DFT results

Calculations on HfRuSi (#189) with r²SCAN yield a calculated density of 10.98 g/cm³, an E_hull (compound itself excluded from the hull) of 12 meV atom⁻¹, a cohesion energy of 6.76 eV/atom and a DOS at EF of 0.38 per eV per atom.
Calculations on Gd2Al (#62) with r²SCAN yield a total magnetic moment per atom of 5.09 μB per atom.